First-principles data

| formula | symmetry | system | theory | remark | result |
|---|---|---|---|---|---|
| rutile TiO2 | P42/mnm | Al on Ti's site next to Ga on Ti's site, charge -1, spin 1/2, about C1 symmetry, nucleus: Ti with 6 O at 1.88 to 2.01 Å, 4.52 Å from the atom with the most spin | PBEsol on HSE06 geometries | this charge is never the stable one | isotropic HFCC of titanium-47 0.01 MHz; ⁴⁷Ti anisotropic hyperfine coupling b (A∥ = a + 2b) -0.14 MHz; nuclear quadrupole coupling constant C<sub>Q</sub> of ⁴⁷Ti -18.7 MHz; net spin within the atom's Voronoi cell -0.001 electrons |
| Mo at the Σ5 (001) twist grain boundary in fcc Ir | - | one solute atom per 0.74 nm² | DFT-r2SCAN | this method missed its lab check | minimum segregation energy over all sites, relative to a substitutional site in bulk Ir (negative if bound) -0.19 eV |